When VZr2N3 (space group Immm) (uniaxial [100] strain of +1%) is calculated with PBEsol, the longest Zr–X distance (X = first-shell neighbor) is 2.272 Å and the average transverse strain is -0.273 %.